Simulation summary

HfO2 (space group Pca21), Y on Hf's site next to Y on Hf's site, charge -1, spin 1/2, about C1 symmetry, nucleus: Y with 8 O at 2.15 to 3.02 Å, part of the defect, 2.38 Å from the atom with the most spin | r2SCAN on HSE06 geometries (remark: this charge is never the stable one; the electron may be partly the host's own) | atomic spin population (Voronoi partitioning) -0.003 electrons
diamond cubic Si (space group Fd-3m), Bi on Si's site next to a vacancy of Si, charge 0, spin 1/2, about Cs symmetry, nucleus: Bi with 3 Si at 2.71 Å, part of the defect, 3.35 Å from the atom with the most spin | DD-PBE0 on HSE06 geometries (remark: the ground state is unsure; may be spin-contaminated) | atomic spin population (Voronoi partitioning) 0.013 electrons
cubic Y2O3 (space group Ia-3), vacancy of O next to a vacancy of Y, charge -2, spin 1/2, on the Y site with 6 O at a mean 2.28 Å, about C1 symmetry, nucleus: Y with 5 O at 2.22 to 2.30 Å, 4.2 Å from the atom with the most spin | DD-PBE0 on HSE06 geometries | atomic spin population (Voronoi partitioning) 0.266 electrons
HZO (HfZrO4) (space group No. 7), Sc_Hf–Al_Hf complex, polar orthorhombic phase, Hf and Zr in alternate (001) planes, charge -1, spin 1/2, about C1 symmetry, nucleus: Hf with 7 O at 2.05 to 2.25 Å, 3.65 Å from the atom with the most spin | DFT-HSE06 (remark: this charge is never the stable one) | atomic spin population (Voronoi partitioning) -0.001 electrons | d-projected spin magnetization within the atom's PAW sphere -0.001 electrons
hexagonal lanthanum oxide (space group No. 164), Y_La, charge +1, spin 1/2, about C1 symmetry, nucleus: La with 7 O at 2.32 to 2.80 Å, 2.8 Å from the atom with the most spin | r2SCAN on HSE06 geometries | atomic spin population (Voronoi partitioning) -0.005 electrons
α-Al2O3 (space group R-3c), C on Al's site next to Y on Al's site, charge +2, spin 1/2, about C1 symmetry, nucleus: Y with 6 O at 2.02 to 2.38 Å, part of the defect, 4.23 Å from the atom with the most spin | r2SCAN on HSE06 geometries | atomic spin population (Voronoi partitioning) 0.003 electrons
4H-silicon carbide, pair made of a vanadium atom occupying a silicon lattice site and a germanium atom occupying a silicon lattice site, 4H polytype, charge 0, spin 1/2, on the hexagonal site of Si and the quasi-cubic site of Si, about Cs symmetry, nucleus: V with 4 C at 1.95 to 1.98 Å, part of the defect and with the most spin | PBEsol on HSE06 geometries | atomic spin population (Voronoi partitioning) 0.902 electrons
anatase titanium dioxide (space group No. 141), Mn_Ti, charge -2, spin 5/2, about D2d symmetry, nucleus: Mn with 6 O at 2.05 to 2.19 Å, part of the defect and with the most spin | r2SCAN on HSE06 geometries | atomic spin population (Voronoi partitioning) 4.406 electrons
w-aluminum nitride, V_Al–Hf_Al complex, charge -1, spin 1/2, about C1 symmetry, nucleus: Al with 4 N at 1.87 to 1.89 Å, 1.87 Å from the atom with the most spin | PBEsol on HSE06 geometries | atomic spin population (Voronoi partitioning) 0.004 electrons
hafnium silicate (HfSiO4) (space group No. 141), P_Si–Al_Si complex, charge +1, spin 1/2, about Cs symmetry, nucleus: P with 4 O at 1.54 Å, part of the defect, 5.23 Å from the atom with the most spin | r2SCAN on HSE06 geometries | atomic spin population (Voronoi partitioning) 0.000 electrons
C (space group Fd-3m), Be on C's site next to O on C's site, charge -1, spin 1/2, about Cs symmetry, nucleus: C with 4 C at 1.48 to 1.55 Å, 1.48 Å from the atom with the most spin, mean of 2 alike | r2SCAN on HSE06 geometries | atomic spin population (Voronoi partitioning) -0.008 electrons
zinc-blende indium phosphide (space group No. 216), V_P–Mg_In complex, charge +1, spin 1/2, about C3v symmetry, nucleus: In with 4 P at 2.55 to 2.59 Å, 4.02 Å from the atom with the most spin, mean of 6 alike | PBEsol on HSE06 geometries (remark: this charge is never the stable one) | atomic spin population (Voronoi partitioning) 0.006 electrons
monoclinic zirconia (space group No. 14), Ta_Zr–Ca_Zr complex, charge -2, spin 1/2, about C1 symmetry, nucleus: Zr with 7 O at 1.98 to 2.34 Å, 3.9 Å from the atom with the most spin | r2SCAN on HSE06 geometries | atomic spin population (Voronoi partitioning) 0.045 electrons
zinc-blende gallium arsenide, Pt_i, charge +1, spin 1/2, about C1 symmetry, nucleus: Ga with 3 As at 2.40 to 2.57 Å and 1 Pt at 2.43 Å, 3.0 Å from the atom with the most spin | DFT-HSE06 | atomic spin population (Voronoi partitioning) 0.019 electrons | local s-channel spin population (PAW-sphere projection) 0.003 electrons | local p-channel spin population (PAW-sphere projection) 0.005 electrons | d-projected spin magnetization within the atom's PAW sphere 0.001 electrons
Si2N2O (space group Cmc21), C on N's site next to C on N's site, charge -1, spin 1/2, about C1 symmetry, nucleus: Si with 1 O at 1.64 Å, 1 N at 1.75 Å and 2 C at 1.75 to 1.80 Å, 1.8 Å from the atom with the most spin | DFT-HSE06 | atomic spin population (Voronoi partitioning) -0.004 electrons | local s-channel spin population (PAW-sphere projection) -0.004 electrons | local p-channel spin population (PAW-sphere projection) -0.009 electrons | d-projected spin magnetization within the atom's PAW sphere 0.006 electrons
β-silicon nitride, Hf_Si–Hf_Si complex, charge -1, spin 1/2, about C1 symmetry, nucleus: Si with 4 N at 1.64 to 1.74 Å, 3.1 Å from the atom with the most spin | r2SCAN on HSE06 geometries | atomic spin population (Voronoi partitioning) 0.015 electrons
wurtzite gallium nitride (space group No. 186), N_i–Fe_Ga complex, charge -1, spin 3/2, about Cs symmetry, nucleus: Fe with 5 N at 1.91 to 2.10 Å, part of the defect and with the most spin | DFT-HSE06 | atomic spin population (Voronoi partitioning) 3.069 electrons | local s-channel spin population (PAW-sphere projection) 0.020 electrons | local p-channel spin population (PAW-sphere projection) 0.057 electrons | d-projected spin magnetization within the atom's PAW sphere 2.922 electrons